HISS predicts that C at the Si position paired with Al at the Si position in β-Si3N4 (total spin moment of 0 μB in the -1 charge state and 1 μB in the -2 charge state) (remark: the pair isn't bound at some charges; such barriers missed their lab check, and real ones can be far lower) has a classical barrier to electron trapping by the defect in charge state -1, from configuration-coordinate curves of 0.19 eV.